DFT results

Within HSE06, AgBi₅S₈ (space group C2/m) is found to have a theoretical band gap Eg of 0.81 eV.
Within HSE06, GdAlO₃ perovskite (temperature: 300) (remark: without scattering by spins) is found to have a BTE-calculated κ_latt in the direction of easiest heat flow at 300 K (DFT-HSE06) of 10.90 W/(m·K), a mean lattice contribution to the thermal conductivity at 300 K with all elements monoisotopic (Boltzmann equation, HSE06) of 10.20 W/(m·K), an aa component of the lattice thermal conductivity tensor at 300 K (phonon Boltzmann equation, DFT-HSE06) of 10.90 W/(m·K), a κ_lat along the b axis at 300 K from the phonon Boltzmann equation in HSE06 of 8.76 W/(m·K) and a lattice part of the thermal conductivity parallel to c at 300 K (Boltzmann transport theory, HSE06 hybrid DFT) of 10.64 W/(m·K).